compound; case; method; remark; Eb(H) referenced to H interstitial 6.0 Å inside a-InGaZnO4, bound > 0, EF = midgap of a-InGaZnO4 [eV]
N_O-H complex near the a-SiO2/a-InGaZnO4 interface; in the amorphous InGaZnO4, 6.5 Å away from interface 1; HSE; "one site in one model; includes a wider rearrangement of the stack; an unsure charge correction; the passivant doesn't stay bonded at the defect; binding against interstitial H probably comes from the glass's unlike sites, not an attraction; not checked against measurements"; 0.35